Sc₂InAl₂N₅ (space group C2/m); PW91; relative energy taking the Imm2 atomic ordering with 37% unlike-species pairs as zero: 0.167 meV per atom